Simulation summary

PBEsol run on RhAl (Pm-3m), randomly placed W atoms on Rh sites, 2.8 per 100 lattice sites, or 6% of the Rh sites finished: atomic RMSD from ideal lattice sites = 0.04 Å, maximum principal strain relative to the perfect crystal at equal volume, in any cell, ±2 percentage points = 0.3 %
r2SCAN run on a-In–Ga–Zn–O with cation ratio In:Ga:Zn = 1:1:4, O atom (bonded to 3 In and 1 Zn; 3.16 Å from the defect) at an O vacancy with one H 4.2 Å away (charge -1; as H on metal; the missing O was bonded to 4 Zn; the metals nearest to the vacant site are Zn at 1.5 Å, Zn at 1.7 Å, In at 2.1 Å, Zn at 2.7 Å and Zn at 3.3 Å) (remark: such values missed their lab check; a learned potential made the glass; it may ionize in a larger cell; metals trap two of the electrons, and in HSE06 such forms are almost never as stable as charge +1) finished: NQCC C_Q for ¹⁷O = 2.45 MHz, EFG tensor asymmetry = 0.53
HSE06 run on SiO2/4H-SiC(1-100) interface, C atom (bonded to 4 Si at 1.88 to 1.92 Å; 4.8 Å from the defect's centre; 1.0 Å into the 4H-SiC from the interface) at interstitial H (charge +1; 1.3 Å into the amorphous SiO2 from the interface) in a stack (remark: one small model of the interface) finished: C IAO charge (ground state) = -1.11 e
r²SCAN+rVV10 run on bare Si0.5Ge0.5(100), with buckled dimers (p(2×2)), surface Si atom (bonded to 3 Ge, and to Br of the adsorbate; 0.5 Å below the adsorbate-free surface's top heavy atom) beside reacted HBr (split into Br (on Si) and H (on Ge)), coverage 0.82 per nm² (remark: one random arrangement of the alloy; other products may be lower) finished: shortest Si-Ge bond distance = 2.39 Å, d_max(Si–Ge) = 2.45 Å, d(Si–Br_ads) = 2.25 Å
PBEsol ΔSCF on r²SCAN+rVV10 geometries run on clean Ge(100)-p(2×2) with buckled dimers, surface Ge atom (bonded to 4 Ge, and to W of the adsorbate; 1.9 Å below the adsorbate-free surface's top heavy atom) beside the adsorbed product of the step WF5* → WF4* + F* (earlier: WF6 dissociates at its bond to F), coverage = 0.78/nm2 (remark: its lab check passed, but had no case like this; a 3p hole stands in for the 3d one; the product may have lower forms; less sure, as electrons probably drifted into a level that the hole pulls down) finished: Ge 3d5/2 core ionization energy (relative to the vacuum level of the surface with no adsorbate, calibrated using one experimental peak) = 33.65 eV, XPS chemical shift of Ge 3d5/2 from the substrate component = -0.17 eV
r2SCAN run on a-In–Ga–Zn–O with cation ratio In:Ga:Zn = 5:1:3, O atom (bonded to 1 In and 3 Zn; 3.84 Å from the defect) at an O vacancy holding one H (charge -1; as H on metal; the missing O was bonded to 3 In and 1 Zn; nearest metals In at 2.0 Å, In at 2.0 Å, Zn at 2.3 Å, In at 2.5 Å and In at 3.7 Å) (remark: such values missed their lab check; a learned potential made the glass; it may ionize in a larger cell; metals trap two of the electrons, and in HSE06 such forms are almost never as stable as charge +1) finished: NQCC C_Q for ¹⁷O = -1.58 MHz, EFG tensor asymmetry = 0.51
rev-vdW-DF2 run on clean Ni(111), ordered monolayer of the carboxylic acid C12H24O2 (R-COOH → RCOO* + ½ H2, R = undecyl), 2-molecule cell, 5.5 molecules/nm² (remark: this kind of calculation missed its lab check; such tilts were far too large) finished: average cant angle of the tails, measured from the surface normal = 23 deg
DD-PBE0 on HSE06 geometries run on Si, Cr_i-Ga_Si associate, charge +1, spin 2, about Cs symmetry, nucleus: Si with 3 Si at 2.35 to 2.38 Å, 1 Ga at 2.53 Å and 1 Cr at 2.66 Å, 2.66 Å from the atom with the most spin, mean of 2 alike finished: net spin within the atom's Voronoi cell = 0.015 electrons
RPBE//r²SCAN+rVV10 run on crystalline GaF3 (R-3c), etch reaction GaF3(s) + 2 NH3(g) → GaF(NH2)2(g) + 2 HF(g) (remark: only r2SCAN+rVV10 has a lab check's verdict) finished: overall reaction energy, normalised to the number of atoms removed = 1.94 eV
r2SCAN run on amorphous Ga-Zn-O with Ga:Zn = 1:2, Zn atom (bonded to 4 O; 3.74 Å from the defect) at an O vacancy with one H 2.4 Å away (charge -1; as H on metal; the missing O was bonded to 1 Ga and 3 Zn; the metals nearest to the vacant site are Zn at 1.6 Å, Ga at 1.8 Å, Zn at 2.0 Å, Zn at 2.5 Å and Zn at 3.5 Å) (remark: not checked against measurements; a learned potential made the glass; metals trap two of the electrons, and in HSE06 such forms are almost never as stable as charge +1; without the cell's charged background, about 0.2 eV higher per unit of positive charge; with the core hole its sign may differ) finished: Zn 1s XPS binding energy shift (initial-state approximation) referenced to the mean of all Zn sites in the defect-free film = 0.18 eV, Zn 1s binding energy shift without final-state effects, relative to the same atom in the absence of the defect = -0.26 eV
PBE0-D3(BJ) on r²SCAN+rVV10 geometries run on amorphous As2Se3, reaction As-Se + NH3 → As-NH2 + H-Se of one molecule with one As-Se bond, at one 2.42 Å bond picked as typical, with the attacked As bonded to 3 Se, and the leaving Se to 2 As at an angle of 100° to the bond (remark: a learned potential made the glass) finished: theoretical HOMO–LUMO gap at Γ of the initial molecule-free cell = 2.72 eV, theoretical cell bandgap at the Γ point with the molecule adjacent, prior to reaction = 2.70 eV, theoretical zone-centre energy gap of the cell at the reaction's saddle point = 2.54 eV, theoretical band gap Eg of the simulation cell (Γ point, product) = 2.51 eV
ωB97M-V/SMD//B3LYP-D4 run on aqueous Si-N bond scission in Si(OSiH3)2(NH2)-NHSiH3, a silicon oxynitride cluster, by HF in the presence of H3PO4, with 3 extra water molecules treated explicitly, 1 mol L⁻¹ preassembled etchant, via an associative pathway (remark: this method missed its lab check) finished: Eel(INT3, adduct) − Eel(separated reactants) = -175.8 kJ/mol, electronic energy ΔE of transition state 4 (Si–O bond rupture) referenced to the free reactants = -113.7 kJ/mol, E_rel of intermediate 4 (adduct, electronic energy, zero at isolated reactants) = -117.5 kJ/mol, electronic energy of the fifth transition state relative to the separated reactants (Si-O forms) = -94.2 kJ/mol, electronic energy change from the separated reactants to the fifth intermediate (an adduct) = -137.3 kJ/mol, electronic energy of the sixth transition state relative to the separated reactants (H transfer) = -127.2 kJ/mol
PBEsol run on AlCo (Pm-3m, #221), under equibiaxial tensile strain in the (100) plane, relaxed along the normal (remark: past the first instability in r2SCAN) finished: average biaxial true stress at 6% equibiaxial strain = 17.6 GPa, average biaxial true stress at 8% equibiaxial strain = 21.9 GPa, average biaxial true stress at 10% equibiaxial strain = 25.4 GPa, average biaxial true stress at 12% equibiaxial strain = 28.2 GPa, average biaxial true stress at 14% equibiaxial strain = 30.2 GPa, average biaxial true stress at 16% equibiaxial strain = 31.4 GPa
DD-r²SCAN run on quartz (SiO2) (P3_221, #154), O_i-Zr_Si associate, total magnetic moment 1 μB for q = -1 and 0 μB for q = -2, metastable configuration at q = -2 finished: (2-/-) thermodynamic transition level above the valence band edge = 6.13 eV, (2-/-) thermodynamic transition level below the conduction band edge = 4.45 eV
r2SCAN run on Si dangling bond (backed by two Si and one Ge) with added H near the interface of SiO2 on Si0.5Ge0.5(001) strained to Si, within Si0.5Ge0.5, 0.8 Å from interface no. 2 (remark: one site in one model; a lower structure may be missing; the same calculation in HSE06 missed its lab check) finished: final-minus-initial energy of the passivation reaction, exchanging atoms with molecular H2, at EF = Ev + Eg/2 of Si0.5Ge0.5 = -1.05 eV
PBEsol on rescaled r²SCAN geometries run on Al2Cu (I4/mcm, #140), isolated 4.8 nm thick (110) slab, 45 atomic planes, both surfaces truncated at the Al plane 1.35 Å above the next Al plane, current in the [001] direction at 300 K (remark: not checked against measurements) finished: width-normalized ballistic conductance at ΔEF = -0.2 eV = 54.0 G₀/nm, width-normalized ballistic conductance at ΔEF = -0.1 eV = 55.3 G₀/nm, width-normalized ballistic conductance at ΔEF = +0.1 eV = 55.5 G₀/nm, width-normalized ballistic conductance at ΔEF = +0.2 eV = 54.2 G₀/nm
binary-encounter-Bethe (BEB) theory on G0W0 levels//ωB97X-D3(BJ) run on gaseous BCl(NMe3), name: chloro(trimethylamine)boron (remark: not checked against measurements) finished: electron energy at the ionization cross section maximum = 70 eV
RPBE run on Ti segregant at the N-terminated Rh(111)/WC-type TaN(0001) coincidence interface, one solute atom per 1.00 nm², with TaN strained 1.5% and 1.5% to fit a 16:13 surface-cell match at 13.9° rotation (remark: the same calculation in r2SCAN missed its lab check; an idealized interface, with no sites tried inside the TaN; the fracture surfaces are metastable) finished: Δ(2γ_int) per solute atom in the Rice-Wang model, solute on the TaN fracture surface (negative = embrittling) = 0.01 eV
HSE06 ΔSCF on r²SCAN geometries run on a-In–Ga–Zn–O with cation ratio In:Ga:Zn = 3:1:1, In atom (with a share of the trapped electrons; neighbours O at 2.15, 2.17, 2.23, 2.32 and 2.33 Å; nearest metal Ga at 3.03 Å; 1.99 Å from the defect) at an O vacancy with one H 2.2 Å away (charge -1; as H on metal; the missing O was bonded to 4 In; the metals nearest to the vacant site are In at 1.8 Å, In at 2.0 Å, In at 2.4 Å, In at 2.6 Å and In at 3.7 Å) (remark: not checked against measurements; a learned potential made the glass; it may ionize in a larger cell; metals trap two of the electrons, and in HSE06 such forms are almost never as stable as charge +1; without the cell's charged background, about 0.2 eV higher per unit of positive charge) finished: XPS chemical shift ΔEb of the In 3d level relative to its mean in the defect-free film = -0.27 eV
r²SCAN ΔSCF on r²SCAN+rVV10 geometries run on bare monoclinic HfO2(-111), Ta atom (bonded to 5 Cl, and to O of the surface) of intact adsorbed TaCl5, coverage 0.76 per nm² (remark: its lab check passed, but had no case like this; its calibration, in a metal, may not carry over; less sure for a transition metal in a compound) finished: Ta 4f7/2 core ionization energy (relative to the vacuum level of the surface with no adsorbate, calibrated using one experimental peak) = 32.09 eV
RPBE run on migration of C interstitials along the (131) twin boundary in TiSi2 with the C54 structure, with a the shortest axis and c the longest (remark: not checked against measurements) finished: segregation energy of the defect from the TiSi2 lattice interior (negative = trapped at the boundary) = -1.26 eV
RPBE run on Ti-segregated Cu(111)/W(110) coincidence interface, solute coverage 1 atom per 1.11 nm², 10:8 coincidence cell, 5.3° rotation, W strained -0.3% and -2.3% (remark: the same calculation in r2SCAN missed its lab check; an idealized interface, with no sites tried inside the W; the conductor would break within itself first) finished: ΔW_sep per solute atom (Rice-Wang), solute on the Cu fracture surface, negative for embrittlement = 0.48 eV
PBEsol on rescaled r²SCAN geometries run on additional He atom in a-Ta36Si14N50, averaged over cells, excluding ZPE (remark: not checked against measurements; a cell of the glass isn't fully settled; the settled glass's own saddles weren't calculated, which makes the barrier unsure; the glass itself settled at a site, which makes this unsure; a most stable site has a host atom moved to another place, and a lower one may have been missed; for H in metallic glasses such barriers are mostly above the measured ones; a learned potential made the glass) finished: diffusion activation energy ED = 2.49 eV
r²SCAN+rVV10 on r²SCAN geometries run on Ru (P63/mmc), cleavage through a sheet of Nb on Ru sites in the (0001) plane, 3.95 Nb per nm² or 1 per 4 primitive cells of the plane, neutral cell, cut between atomic planes 2.13 Å apart (remark: not checked against measurements) finished: relaxed cleavage energy (sum over both faces) = 6.39 J/m²
r2SCAN run on ordered In0.25Al0.75As (P-43m, #215), Cu_Al defect, ordered phase of the alloy finished: dNN(Cu–As) at q = -1 = 2.41 Å, Δr(Cu) from the lattice site, q = -1 = 0.01 Å, dNN(Cu–As) at q = -2 = 2.39 Å, Δr(Cu) from the lattice site, q = -2 = 0.01 Å
ωB97X-D3(BJ) run on protonolysis reaction Al(CH3)2Cl + CH3C(O)OH → Al(CH3C(O)O)(CH3)Cl + CH4 in the gas phase finished: length of the new aluminum–oxygen bond in the first reaction product = 1.90 Å, first-product Mayer bond order for the newly created Al–O bond = 1.29, Hirshfeld charge of Al in the first product = 0.53 e, d(H–C) of the new bond in the second product = 1.10 Å, Mayer bond order between the newly bonded H and C atoms in the second product = 1.00
r²SCAN with a full core hole run on low-density a-InGaZnO4 model with ρ = 4.75 g·cm⁻³, O atom (neighbours Ga at 1.85 Å (which has 4 O), Ga at 1.86 Å (4 O), Ga at 1.97 Å (4 O)), defect-free, melt-quenched sample 8, broadened by 1 eV, energy scale aligned to the experimental peak of ZnO (remark: such values missed their lab check; a learned potential made the glass) finished: E_onset (O K-edge, σ = 0.25 Mb) = 532.79 eV, O K-edge XAS centroid (528–548 eV) = 538.75 eV, O K-edge XAS peak position (1st of 2 peaks) = 535.1 eV, O K-edge photoabsorption peak location (no. 2 of 2) = 539.9 eV
rev-vdW-DF2 run on gaseous Os(C9H5F3N3)2(CO)2 (C9H5F3N3 has SMILES FC(F)(F)c1cc(-c2ccccn2)[n-]n1), from the P2/c crystal, 4 f.u. per primitive cell, disorder replaced by an ordered model finished: molecular dipole moment = 4.37 D, smallest harmonic vibrational wavenumber ν̃_min = 11 cm^-1, Os-C bond length (avg.) = 1.898 Å, Os-N bond length (avg.) = 2.096 Å
r²SCAN + T-matrix and Boltzmann transport run on InP, Na_i defect, charge state +1, free-carrier scattering neglected, defect concentration 1 × 10²⁰ cm⁻³ (remark: this method missed its lab check on dopants that give free carriers; the defect's scattering is probably a little low) finished: phonon thermal conductivity at room temperature with mean free paths limited to 20 nm by boundary scattering = 3.70 W/m·K, phonon thermal conductivity at room temperature with mean free paths limited to 100 nm by boundary scattering = 8.58 W/m·K, phonon thermal conductivity at room temperature with mean free paths limited to 1000 nm by boundary scattering = 19.6 W/m·K
HSE06 on r²SCAN+rVV10 geometries run on vacancy-compensated Lu-doped Pca2₁ HfO2, Lu on 6.25% of cation sites and vacancies on 1.56% of O sites, uniform switching through the tetragonal structure, (001) film, ε_biax = -2%, one quasirandom Hf30Lu2O63 cell finished: theoretical energy gap (at the transition state) = 5.51 eV
optB88-vdW//rev-vdW-DF2 run on splitting of surface-bound SiH2Cl2 into adsorbed SiH2Cl and one chlorine adatom on the silicon-terminated (10-12) face of TaSi2 precovered with 7.9 bromine atoms per square nanometer, surface cell area 1.53 nm² (remark: the same calculation in rev-vdW-DF2 missed its lab check on clean surfaces' barriers; the surface itself rearranges; the layer rearranges into a lower form than its reference; the layer rearranges into a higher form than its reference, and a lower one may exist; an adsorbed state may be short-lived; the layer has a lower arrangement that the search missed; may include a further rebuilding of the surface; only an estimate, as no saddle converged) finished: activation barrier for the back reaction starting from separately adsorbed products = 1.80 eV
r2SCAN run on amorphous Ga-Zn-O with Ga:Zn = 2:1, Ga atom (bonded to 5 O; to 4 O without the defect; 2.41 Å from the defect) at interstitial H (charge -1; as a hydroxyl; nearest metals Ga at 2.4 Å, Zn at 2.5 Å, Zn at 3.1 Å, Ga at 3.1 Å and Zn at 3.2 Å) (remark: not checked against measurements; a learned potential made the glass; it may ionize in a larger cell; metals trap two of the electrons; without the cell's charged background, about 0.2 eV higher per unit of positive charge; with the core hole its sign may differ) finished: Ga 1s XPS binding energy shift (initial-state approximation) referenced to the mean of all Ga sites in the defect-free film = 0.03 eV, Ga 1s binding energy shift without final-state effects, relative to the same atom in the absence of the defect = -0.17 eV